First-principles data

DFT (r2SCAN) predicts that a Ga atom (bonded to 4 O; 3.74 Å from the defect) at an O vacancy holding two H (charge 0; as two H on metals; the missing O was bonded to 3 In and 1 Zn; nearest metals Zn at 1.9 Å, In at 2.2 Å, In at 2.2 Å, In at 2.3 Å and Ga at 3.1 Å) in amorphous InGaZnO4 (cooled at 3 K/ps) (remark: not checked against measurements; a learned potential made the glass; with the core hole its sign may differ) has a Ga 1s BE shift (initial state only) vs. mean Ga BE of the defect-free film of -0.12 eV and an initial-state Ga 1s core-level binding energy shift relative to the same atom in the defect-free structure of 0.21 eV.